Compound & Symmetry & System & Functional & Remark & Result \\
\hline
Fe5Co2Rh & I4/mmm, No. 139 & - & PBEsol+DMFT & - & largest lasting moment of a d shell in the paramagnet 2.344 μB; largest instantaneous moment of a d shell 2.639 μB \\
Mo2GaC & R3m, No. 160 & Mn at the Mo position (site 1 of 2), 25% Mn & PBEsol+DMFT & - & largest lasting moment of a d shell in the paramagnet 1.497 μB; largest instantaneous moment of a d shell 2.347 μB \\
(110) Sc3RhGa2 surface & P4/mmm, No. 123 & 4.6 Å film & PBEsol+DMFT & - & largest lasting moment of a d shell in the paramagnet 0.037 μB; largest instantaneous moment of a d shell 1.197 μB; mass enhancement of the quasiparticles 1.004 \\
PdCuAsO & P4/nmm & - & PBEsol+DMFT & - & largest lasting moment of a d shell in the paramagnet 0.385 μB; largest instantaneous moment of a d shell 0.862 μB \\
HfMoSn2Se8 & C2/m, No. 12 & sheet, 1 layer & PBEsol+DMFT & not the ground state & largest lasting moment of a d shell in the paramagnet 1.388 μB; largest instantaneous moment of a d shell 2.184 μB \\
TlCuMnSe2 & I-4m2, No. 119 & - & PBEsol+DMFT & not the ground state & largest lasting moment of a d shell in the paramagnet 4.695 μB; largest instantaneous moment of a d shell 4.729 μB \\
Hf4ZrS10 & P-3m1 & Nb substituting for Hf (site 1 of 2), 1 in 12 & PBEsol+DMFT & - & largest lasting moment of a d shell in the paramagnet 0.503 μB; largest instantaneous moment of a d shell 1.680 μB \\
Ba2FeWO6 & Fm-3m & Ag substituting for Fe, 1 in 4 & PBEsol+DMFT & - & largest lasting moment of a d shell in the paramagnet 3.824 μB; largest instantaneous moment of a d shell 3.853 μB \\